First-principles data

| compound | symmetry | method | remark | ΔHf [eV per atom] | experiment |
|---|---|---|---|---|---|
| Cs₂Tl₃Cl₅ | C2/m | LDA | doubtful: it includes the strain energy of another functional's geometry | -1.47 | - |
| Mg₆ZnInGa | P6̄2c | GGA-PBEsol | - | -0.10 | - |
| CdZnS₂ | I4̄2d | vdW-DF-cx | doubtful: it includes the strain energy of another functional's geometry | -0.81 | - |
| Zr4NbGa3 | I4/mcm | MACE-MPA-0 (machine-learned potential) | - | -0.53 | - |
| Sc4TeSe3Cl4 | Fmm2 | LDA | doubtful: it includes the strain energy of another functional's geometry | -2.05 | - |
| Fr₂Ag₄Cu₂Te₃S | Cm | HSE06 | doubtful: it relaxed to a cell whose proportions differ from the given one's by over 8% | -0.49 | - |
| La₄HF₃Cl₈ | Imm2 | rVV10 | - | -2.90 | - |
| FrKI2 | R-3m | r²SCAN | - | -1.82 | - |
| CoTeBr | C2/m | optPBE-vdW | doubtful: it includes the strain energy of another functional's geometry | -0.40 | - |
| Sc₂MnCo₂Al | C2/m | PET-OMat-S (machine-learned potential) | - | -0.38 | - |
| Mg₂La₃Ag | P4/mmm | r2SCAN+SOC | doubtful: it includes the strain energy of another functional's geometry | -0.17 | - |
| CaPtAl | Pnma | GGA-PBEsol | - | -0.94 | - |
| La₂O₃ | R3̄c | PBEsol+D3(BJ) | doubtful: it includes the strain energy of another functional's geometry | -3.53 | La2O3 (hexagonal, P-3m1): formation enthalpy = -428.6 kcal/mol (298 K) |
| Ag₂AlF₅ | Immm | AM05 | doubtful: it includes the strain energy of another functional's geometry | -2.19 | - |
| GeSi₈C | Cm | HSE06 | - | 0.13 | - |
| InGaAlSb3 | P3m1 | SG4 | - | -0.02 | - |